Computed values

Calculations on a heterostructure of monolayer MoS$_{2}$ on polar monolayer CuGaP$_{2}$Se$_{6}$ (2×2 on 1×1 cells, the polar layer strained to fit, as the polar layer's dipole switches from away from MoS2 to toward it) with optB86b-vdW (remark: not checked against measurements; sensitive to the choice of valence shells) yield a change in energy of -1.68 meV/Å².